First-principles data

## LiFeO3 (R-3), neutral H interstitial, 40-atom cell
WC results
remark: doubtful: the moment doesn't fit the electron count, so bands are partly filled on this k-mesh
total spin magnetic moment of the cell: 0.626 Bohr magnetons
maximum site-projected spin moment: 2.140 Bohr magnetons

## BaSiO3 (R-3m), Ni-on-Si substitution (NiSi) (site 1 of 2), 16.7% Ni-doped
LDA results
remark: doubtful
computed maximum gap around the Fermi energy: 2.021 eV